Calculated properties

Q: What does HSE06 hybrid DFT give for W on the Hf site in monoclinic hafnium(IV) oxide (charge +1, spin 1/2, about C1 symmetry, nucleus: Hf with 7 O at 2.03 to 2.24 Å, 3.3 Å from the atom with the most spin) (remark: hardly checked against measurements for such a metal; the isotropic part lacks core polarization)?
A: The smallest-magnitude principal value of the ¹⁷⁷Hf hyperfine tensor is 9.04 MHz, the principal component of A(¹⁷⁷Hf) with the second-largest magnitude is 9.43 MHz and the ¹⁷⁷Hf principal hyperfine coupling constant (largest in magnitude) is 10.7 MHz.

Q: What does HSE06 hybrid DFT give for Al on the Zr site in ordered Hf0.5Zr0.5O2 [Pc, No. 7] (polar orthorhombic phase, Hf and Zr in alternate (001) planes, charge +1, spin 1, about C1 symmetry, nucleus: Hf with 7 O at 2.09 to 2.21 Å, 2.17 Å from the atom with the most spin) (remark: a lower, rearranged state exists; the isotropic part lacks core polarization)?
A: The smallest-magnitude principal value of the ¹⁷⁷Hf hyperfine tensor is -9.43 MHz, the principal component of A(¹⁷⁷Hf) with the second-largest magnitude is -9.85 MHz and the ¹⁷⁷Hf principal hyperfine coupling constant (largest in magnitude) is -10.9 MHz.